compound & case & method & remark & 0 K dissociation energy [eV] \\
\hline
gas-phase dissociation CrO2(OH)(OiPr)⁺ → CrO(OH)(OiPr) + O⁺ & - & ωB97M-V//ωB97X-D3(BJ) & not checked against measurements; the double hybrid and the other functionals disagree; the ion is at best metastable & 7.84 \\
gas-phase reaction InCl3(CO)⁻ (weakly bound complex) → InCl2(CO)⁻ + Cl & - & ωB97M-V//ωB97X-D3(BJ) & not checked against measurements & 2.75 \\
the gas-phase dissociation SbMe2(NEtMe)⁺ → SbMe(NEtMe) + CH3⁺ & - & ωB97M-V//ωB97X-D3(BJ) & not checked against measurements & 5.02 \\
gas-phase dissociation Cu(acac)(PMe3)⁺ → Cu(acac) + PMe3⁺ & acac: acetylacetonato & ωB97M-V//ωB97X-D3(BJ) & not checked against measurements; the double hybrid and the other functionals disagree & 2.90 \\
the gas-phase dissociation TaCl4(NiPr2)⁻ → TaCl3(NiPr2) + Cl⁻ & - & ωB97M-V//ωB97X-D3(BJ) & not checked against measurements & 2.07 \\
the gas-phase dissociation TeMePh⁺ → TeMe⁺ + Ph & - & ωB97M-V//ωB97X-D3(BJ) & not checked against measurements & 3.56 \\
the gas-phase dissociation LaCl3(PMe3)⁻ → LaCl2(PMe3) + Cl⁻ & - & ωB97M-V//ωB97X-D3(BJ) & not checked against measurements & 2.78 \\
gas-phase dissociation NbCl5(NMe3)⁺ (in loosely held pieces) → NbCl4(NMe3) + Cl⁺ & - & ωB97M-V//ωB97X-D3(BJ) & not checked against measurements & 7.27 \\
the gas-phase dissociation Cr(C2H4)(CO)4⁻ → Cr(CO)4⁻ + C2H4 & - & ωB97M-V//ωB97X-D3(BJ) & not checked against measurements & 1.22 \\
gas-phase dissociation Nb(iPr)F4⁺ → Nb(iPr)F3 + F⁺ & - & ωB97M-V//ωB97X-D3(BJ) & not checked against measurements & 13.78 \\
gas-phase dissociation ScCl2(OtBu)⁺ → ScCl2 + OtBu⁺ (rearranged) & - & ωB97M-V//ωB97X-D3(BJ) & not checked against measurements; unsure, as CCSD(T) disagrees & 1.37 \\
gas-phase dissociation MnCp(CO)(N2)⁺ → MnCp(CO) + N2⁺ & - & ωB97M-V//ωB97X-D3(BJ) & not checked against measurements; a ground state's spin is unsure & 10.06 \\
gas-phase dissociation Mo(NMe2)3⁺ → Mo(NMe2)2 + NMe2⁺ (rearranged) & - & ωB97M-V//ωB97X-D3(BJ) & not checked against measurements; a ground state's spin is unsure & 3.14 \\
the gas-phase dissociation AlCl2(hmds)⁻ → AlCl(hmds) + Cl⁻ & hmds: bis(trimethylsilyl)amido & ωB97M-V//ωB97X-D3(BJ) & not checked against measurements & 2.37 \\
gas-phase dissociation Zr(OMe)4(NHMe2)⁺ (in loosely held pieces) → Zr(OMe)3(NHMe2) + OCH3⁺ (rearranged) & - & ωB97M-V//ωB97X-D3(BJ) & not checked against measurements; DFT may falsely share the charge between the ion's pieces & 4.23 \\
gas-phase dissociation P(OH)(OiPr)2⁺ → P(OH)(OiPr) + OiPr⁺ (rearranged) & - & ωB97M-V//ωB97X-D3(BJ) & not checked against measurements & 1.66 \\
gas-phase dissociation As(SMe)3⁻ → As(SMe)2⁻ + SMe & - & ωB97M-V//ωB97X-D3(BJ) & not checked against measurements & 1.09 \\
gas-phase dissociation Sb(tBu)Cl2⁻ → Sb(tBu)Cl⁻ + Cl & - & ωB97M-V//ωB97X-D3(BJ) & not checked against measurements & 3.43 \\
the gas-phase dissociation YCl3(thf)⁻ → YCl2(thf) + Cl⁻ & thf: tetrahydrofuran & ωB97M-V//ωB97X-D3(BJ) & not checked against measurements & 2.43 \\
gas-phase dissociation CrO2(OH)(OtBu)⁺ → CrO(OH)(OtBu) + O⁺ & - & ωB97M-V//ωB97X-D3(BJ) & not checked against measurements; the double hybrid and the other functionals disagree; the ion is at best metastable & 8.00 \\
gas-phase dissociation MgCp(CF3)⁻ → Mg(CF3) + Cp⁻ & - & ωB97M-V//ωB97X-D3(BJ) & not checked against measurements & 2.24 \\
the gas-phase dissociation SbCl2(NEtMe)⁺ → SbCl2⁺ + NEtMe & - & ωB97M-V//ωB97X-D3(BJ) & not checked against measurements; the ion is at best metastable & 2.66 \\
gas-phase dissociation NbHEt4⁻ → NbEt4⁻ (rearranged) + H & - & ωB97M-V//ωB97X-D3(BJ) & not checked against measurements & 2.53 \\
the gas-phase dissociation Mo(C2Me2)(CO)5⁺ → Mo(CO)5⁺ + MeC≡CMe & C2Me2: 2-butyne & ωB97M-V//ωB97X-D3(BJ) & not checked against measurements; far from the other functionals & 2.01 \\
the gas-phase dissociation CoH(iPr-amd)⁻ → CoH⁻ + iPr-amd & iPr-amd: N,N'-diisopropylacetamidinato & ωB97M-V//ωB97X-D3(BJ) & not checked against measurements; a ground state's spin is unsure & 3.68 \\
gas-phase dissociation Mg(EtCp)(NH2)⁻ → Mg(EtCp)⁻ + NH2 & - & ωB97M-V//ωB97X-D3(BJ) & not checked against measurements; the ion is at best metastable & 2.41 \\
the gas-phase dissociation GaMe2(PH3)⁻ (in loosely held pieces) → GaMe(PH3)⁻ + CH3 & - & ωB97M-V//ωB97X-D3(BJ) & not checked against measurements; a structure keeps a stray imaginary mode & 2.53 \\
gas-phase dissociation MnCp(CO)(CNMe)⁺ → Mn(CO)(CNMe)⁺ + Cp & CNMe: methyl isocyanide & ωB97M-V//ωB97X-D3(BJ) & not checked against measurements; a ground state's spin is unsure & 3.21 \\
loss of C2H4 from gas-phase Cr(C2H4)(CO)4⁺ to form Cr(CO)4⁺ & - & ωB97M-V//ωB97X-D3(BJ) & not checked against measurements; far from the other functionals; the double hybrid and the other functionals disagree; a ground state's spin is unsure & 0.62 \\
gas-phase reaction Cr(CO)5(PH3)⁻ (weakly bound complex) → Cr(CO)5⁻ + PH3 & - & ωB97M-V//ωB97X-D3(BJ) & not checked against measurements; the double hybrid and the other functionals disagree & 0.13 \\
the gas-phase dissociation Zr(OMe)4(NCMe)⁻ (rearranged) → Zr(OMe)3(NCMe)⁻ + OCH3 & NCMe: acetonitrile & ωB97M-V//ωB97X-D3(BJ) & not checked against measurements; the ion may have a lower form & 2.85 \\
gas-phase dissociation Mn(EtCp)(OH)⁻ → Mn(EtCp)⁻ + OH & - & ωB97M-V//ωB97X-D3(BJ) & not checked against measurements; spin-contaminated & 3.90 \\